According to HSE06 on r2SCAN geometries, a Zn atom (bonded to 4 O; 3.54 Å from the defect) at an O vacancy holding two H (charge +2; as one H on metal and a hydroxyl; the missing O was bonded to 1 In and 3 Zn; nearest metals Zn at 1.9 Å, Zn at 1.9 Å, In at 2.4 Å, Zn at 2.5 Å and Zn at 3.0 Å) in amorphous In-Zn oxide (In:Zn = 1:3) (remark: such values missed their lab check; a learned potential made the glass) has an electric quadrupole interaction constant C_Q(⁶⁷Zn) of -20.9 MHz.
According to LAK on r2SCAN geometries, a Zn atom (bonded to 4 O; 3.03 Å from the defect) at interstitial H (charge +1; as a hydroxyl; nearest metals In at 2.4 Å, In at 2.6 Å, Zn at 2.8 Å, Zn at 2.8 Å and Ga at 2.8 Å) in amorphous InGaZnO4 (cooled at 270 K/ps) (remark: such values missed their lab check; a learned potential made the glass) has an electric quadrupole interaction constant C_Q(⁶⁷Zn) of 25.0 MHz.
According to r2SCAN with semicore states, a Zn atom (bonded to 4 O at 1.97 to 2.03 Å) in amorphous In-Ga-Zn oxide (In:Ga:Zn = 2:1:2) (defect-free, quenched sample 2) (remark: such values missed their lab check; a learned potential made the glass) has an electric quadrupole interaction constant C_Q(⁶⁷Zn) of 13.3 MHz.
At the HSE06 on r2SCAN geometries level, a Zn atom (bonded to 4 O; 3.93 Å from the defect) at interstitial H (charge -1; as H on metal; nearest metals Zn at 1.7 Å, In at 1.7 Å, Zn at 2.5 Å, In at 3.1 Å and In at 3.3 Å) in amorphous indium gallium zinc oxide with an atomic ratio of In:Ga:Zn = 5:1:3 (remark: such values missed their lab check; a learned potential made the glass; usually not the lowest form at this charge) shows an electric quadrupole interaction constant C_Q(⁶⁷Zn) of -25.4 MHz.
At the HSE06 on r2SCAN geometries level, a Zn atom (bonded to 5 O; to 4 O without the defect; 3.95 Å from the defect) at an O vacancy holding one H (charge -1; as H on metal; the missing O was bonded to 1 In, 1 Ga and 1 Zn; nearest metals Ga at 2.1 Å, Zn at 2.3 Å, Zn at 3.1 Å, In at 3.4 Å and Zn at 3.5 Å) in amorphous In-Ga-Zn oxide (In:Ga:Zn = 1:3:6) (remark: such values missed their lab check; a learned potential made the glass; it may ionize in a larger cell; metals trap two of the electrons, and in HSE06 such forms are almost never as stable as charge +1) shows an electric quadrupole interaction constant C_Q(⁶⁷Zn) of -20.4 MHz.
At the r2SCAN meta-GGA level, a Zn atom (bonded to 4 O at 1.89 to 2.01 Å) in amorphous In-Ga-Zn oxide (In:Ga:Zn = 1:1:4) (defect-free, quenched sample 1) (remark: such values missed their lab check; a learned potential made the glass) shows an electric quadrupole interaction constant C_Q(⁶⁷Zn) of 12.7 MHz and an electric-field-gradient (EFG) asymmetry η of 0.10.
According to LAK on r2SCAN geometries, a Zn atom (bonded to 4 O; 3.03 Å from the defect) (the higher in coupling of 2 such) at an O vacancy holding two H (charge 0; as two H on metals; the missing O was bonded to 2 Ga and 1 Zn; nearest metals Ga at 1.7 Å, Zn at 1.9 Å, Ga at 2.9 Å, Zn at 3.4 Å and Zn at 3.6 Å) in amorphous Ga-Zn oxide (Ga:Zn = 1:5) (remark: such values missed their lab check; a learned potential made the glass; includes a lasting rearrangement of the glass) has an electric quadrupole interaction constant C_Q(⁶⁷Zn) of -17.5 MHz.
According to HSE06 on r2SCAN geometries, a Zn atom (bonded to 4 O; 2.05 Å from the defect) at an O vacancy (charge +2; the missing O was bonded to 2 In and 2 Zn; nearest metals Zn at 2.1 Å, In at 2.3 Å, In at 2.5 Å, Zn at 3.0 Å and Zn at 3.1 Å) in amorphous In-Zn-O with In:Zn = 1:1 (remark: such values missed their lab check; a learned potential made the glass) has an electric quadrupole interaction constant C_Q(⁶⁷Zn) of -17.9 MHz.
According to r2SCAN meta-GGA, a Zn atom (bonded to 5 O; 2.81 Å from the defect) at interstitial H (charge -1; as a hydroxyl; nearest metals In at 2.6 Å, In at 2.6 Å, Ga at 2.7 Å, Zn at 2.8 Å and In at 3.1 Å) in amorphous indium gallium zinc oxide with an atomic ratio of In:Ga:Zn = 3:1:2 (remark: such values missed their lab check; a learned potential made the glass; it may ionize in a larger cell; metals trap two of the electrons, and in HSE06 such forms are almost never as stable as charge +1) has an electric quadrupole interaction constant C_Q(⁶⁷Zn) of 27.0 MHz and an electric-field-gradient (EFG) asymmetry η of 0.37.
At the r2SCAN meta-GGA level, a Zn atom (bonded to 4 O at 1.87 to 2.27 Å) in amorphous indium gallium zinc oxide with an atomic ratio of In:Ga:Zn = 3:2:1 (defect-free, melt-quenched sample 2) (remark: such values missed their lab check; a learned potential made the glass; the sign means little, as η is near 1) shows an electric quadrupole interaction constant C_Q(⁶⁷Zn) of 35.0 MHz and an electric-field-gradient (EFG) asymmetry η of 0.98.
At the HSE06 on r2SCAN geometries level, a Zn atom (with a share of the trapped electrons; neighbours O at 1.93, 2.03 and 2.08 Å; nearest metal In at 2.59 Å; 4.19 Å from the defect) at interstitial H (charge -1; as a hydroxyl; nearest metals In at 2.6 Å, Zn at 2.6 Å, In at 2.7 Å, Zn at 2.7 Å and In at 2.8 Å) in amorphous indium gallium zinc oxide with an atomic ratio of In:Ga:Zn = 5:1:6 (remark: such values missed their lab check; a learned potential made the glass; the structure isn't a minimum in HSE06; it may ionize in a larger cell; metals trap two of the electrons, and in HSE06 such forms are almost never as stable as charge +1) shows an electric quadrupole interaction constant C_Q(⁶⁷Zn) of 13.5 MHz and an electric-field-gradient (EFG) asymmetry η of 0.82.
According to LAK on r2SCAN geometries, a Zn atom (bonded to 4 O; 2.78 Å from the defect) (the lower in coupling of 2 such) at an O vacancy holding two H (charge 0; as two H on metals; the missing O was bonded to 1 In and 3 Zn; nearest metals Zn at 1.9 Å, Zn at 2.1 Å, In at 2.1 Å, Zn at 2.8 Å and Zn at 3.3 Å) in amorphous In-Ga-Zn oxide (In:Ga:Zn = 3:1:1) (remark: such values missed their lab check; a learned potential made the glass) has an electric quadrupole interaction constant C_Q(⁶⁷Zn) of -15.7 MHz.
At the r2SCAN meta-GGA level, a Zn atom (bonded to 4 O; 2.54 Å from the defect) at interstitial H (charge -1; as a hydroxyl; nearest metals Zn at 2.5 Å, In at 2.7 Å, In at 2.7 Å, In at 2.9 Å and Ga at 3.1 Å) in amorphous indium gallium zinc oxide with an atomic ratio of In:Ga:Zn = 4:2:3 (remark: such values missed their lab check; a learned potential made the glass; it may ionize in a larger cell; metals trap two of the electrons, and in HSE06 such forms are almost never as stable as charge +1) shows an electric quadrupole interaction constant C_Q(⁶⁷Zn) of -20.9 MHz and an electric-field-gradient (EFG) asymmetry η of 0.58.
According to HSE06 on r2SCAN geometries, a Zn atom (bonded to 4 O; 3.90 Å from the defect) (the lower in coupling of 2 such) at an O vacancy (charge +2; the missing O was bonded to 1 In, 2 Ga and 1 Zn; nearest metals Ga at 2.4 Å, Zn at 2.5 Å, In at 2.5 Å, Ga at 2.8 Å and Ga at 3.6 Å) in amorphous indium gallium zinc oxide with an atomic ratio of In:Ga:Zn = 1:2:1 (remark: such values missed their lab check; a learned potential made the glass) has an electric quadrupole interaction constant C_Q(⁶⁷Zn) of -15.4 MHz.
According to HSE06 on r2SCAN geometries, a Zn atom (bonded to 5 O at 1.94 to 2.18 Å) in amorphous indium gallium zinc oxide with an atomic ratio of In:Ga:Zn = 2:2:1 (defect-free, melt-quenched sample 2) (remark: such values missed their lab check; a learned potential made the glass) has an electric quadrupole interaction constant C_Q(⁶⁷Zn) of 13.1 MHz.
At the LAK on r2SCAN geometries level, a Zn atom (neighbours O at 1.91, 1.96 and 1.99 Å; H at 1.69 Å; nearest metal Zn at 2.87 Å; 1.69 Å from the defect) at interstitial H (charge -1; as H on metal; nearest metals Zn at 1.7 Å, Zn at 1.7 Å, Zn at 2.7 Å, In at 2.9 Å and Zn at 3.0 Å) in amorphous indium gallium zinc oxide with an atomic ratio of In:Ga:Zn = 1:1:2 (remark: such values missed their lab check; a learned potential made the glass; usually not the lowest form at this charge) shows an electric quadrupole interaction constant C_Q(⁶⁷Zn) of -17.1 MHz and an electric-field-gradient (EFG) asymmetry η of 0.53.
At the r2SCAN meta-GGA level, a Zn atom (bonded to 4 O; 3.28 Å from the defect) at an O vacancy holding two H (charge +2; as one H on metal and a hydroxyl; the missing O was bonded to 1 In and 3 Zn; nearest metals Zn at 1.9 Å, Zn at 2.2 Å, In at 2.3 Å, Zn at 2.8 Å and Zn at 3.1 Å) in amorphous In-Zn-O with In:Zn = 1:5 (remark: such values missed their lab check; a learned potential made the glass; the sign means little, as η is near 1) shows an electric quadrupole interaction constant C_Q(⁶⁷Zn) of -26.3 MHz and an electric-field-gradient (EFG) asymmetry η of 0.98.
At the r2SCAN meta-GGA level, a Zn atom (bonded to 4 O; 3.88 Å from the defect) at an O vacancy holding two H (charge +2; as one H on metal and a hydroxyl; the missing O was bonded to 1 Ga and 3 Zn; nearest metals Ga at 1.7 Å, Zn at 2.1 Å, Zn at 2.2 Å, Zn at 2.7 Å and Ga at 3.0 Å) in amorphous indium gallium zinc oxide with an atomic ratio of In:Ga:Zn = 1:3:2 (remark: such values missed their lab check; a learned potential made the glass; includes a lasting rearrangement of the glass) shows an electric quadrupole interaction constant C_Q(⁶⁷Zn) of -27.0 MHz and an electric-field-gradient (EFG) asymmetry η of 0.58.
According to LAK on r2SCAN geometries, a Zn atom (bonded to 3 O at 1.86 to 1.98 Å) in amorphous Ga-Zn-O with Ga:Zn = 2:1 (defect-free, melt-quenched sample 1) (remark: such values missed their lab check; a learned potential made the glass) has an electric quadrupole interaction constant C_Q(⁶⁷Zn) of 46.5 MHz.
At the r2SCAN with semicore states level, a Zn atom (bonded to 4 O at 1.90 to 2.06 Å) in amorphous Ga-Zn-O with Ga:Zn = 1:1 (defect-free, melt-quenched sample 2) (remark: such values missed their lab check; a learned potential made the glass) shows an electric quadrupole interaction constant C_Q(⁶⁷Zn) of 22.2 MHz.
According to HSE06 on r2SCAN geometries, a Zn atom (bonded to 4 O; 3.23 Å from the defect) at an O vacancy holding one H (charge +1; as H on metal; the missing O was bonded to 3 Ga; nearest metals Ga at 1.8 Å, Ga at 2.0 Å, Ga at 2.0 Å, Zn at 3.2 Å and Ga at 3.4 Å) in amorphous Ga-Zn oxide (Ga:Zn = 5:1) (remark: such values missed their lab check; a learned potential made the glass; includes a lasting rearrangement of the glass) has an electric quadrupole interaction constant C_Q(⁶⁷Zn) of 18.6 MHz.